First-principles data

hcp Fe(0001) (space group P6₃/mmc), top layer Fe, then Fe
functional: DFT-r2SCAN
electron work function: 4.95 eV
expt.: Fe (Im-3m): work function 4.7 eV (approximate value, photoelectric)

Al₁₈V₂Mg₃(111) (space group Fd3̄m), top layer 3 Al, then Mg₃V
functional: DFT-r2SCAN
electron work function: 4.18 eV